{"compound": "CoAlCl6", "system": "Rh_Co in a sheet, 1 of 4 replaced", "method": "HSE06 hybrid DFT", "CBM depth below vacuum [eV]": 4.92}
{"compound": "Cu2CrSe4", "space_group": "P-42m, #111", "system": "sheet, N = 2 layers", "method": "r²SCAN-L", "CBM depth below vacuum [eV]": 4.82}
{"compound": "CdSn2Te3", "space_group": "I4/mmm, #139", "system": "(100) face, d_slab = 4.4 Å", "method": "WC", "CBM depth below vacuum [eV]": 4.03}
{"compound": "MgAu2F8", "space_group": "C2/m, #12", "system": "sheet, N = 2 layers", "method": "HISS+SOC", "CBM depth below vacuum [eV]": 5.00}